Within OFR2, orthorhombic Mg2SO (Cmmm, #65) (+1.8% shear deformation between [010] and [100]) is found to have a calculated minimum direct band gap of 2.393 eV.
Within B3PW91, cubic LiTiIrSn (F-43m, #216) (in the unit cell of LiHfIrSn) is found to have a calculated minimum direct band gap of 2.462 eV.
Within mBJ, rhombohedral PdCdF6 (R-3, #148) is found to have a calculated minimum direct band gap of 3.620 eV.
tetragonal CsCuC2 (P4/mmm, #123) was studied in HSE06, where its calculated minimum direct band gap equals 2.935 eV, its GH equals 12.06 GPa, its Hill-averaged Young's modulus equals 31.40 GPa, its elastic modulus C11 equals 23.80 GPa, its elastic modulus C12 equals 12.14 GPa and its elastic modulus C13 equals 0.36 GPa.
CdPbSe2 (Pmc21) was studied in HSE06, where its calculated minimum direct band gap equals 2.418 eV.
Within PBEsol, orthorhombic lithium selenide (Fdd2, #43) is found to have a calculated minimum direct band gap of 2.854 eV.
CdI2-type hafnium disulfide was studied in LDA, where its calculated minimum direct band gap equals 1.571 eV.
Within HSE06, HgMg3STe3 (Amm2) is found to have a calculated minimum direct band gap of 1.374 eV and a directional harmonic mean hole mass ⟨1/mh*⟩⁻¹ of 0.378 m_0.
Within HSEsol, tetragonal K2CaCdBi2 (P-4m2, #115) (in the unit cell of K2CaCdSb2) is found to have a calculated minimum direct band gap of 0.703 eV.
monoclinic Cd2Si2P3As (C2, #5) was studied in HSE06, where its calculated minimum direct band gap equals 1.933 eV.
Within HSE06, monoclinic Lu2AlInO6 (P2_1/c, #14) is found to have a calculated minimum direct band gap of 5.679 eV.
Sc2BAlN4 (P3m1) was studied in HSE06, where its calculated minimum direct band gap equals 3.756 eV.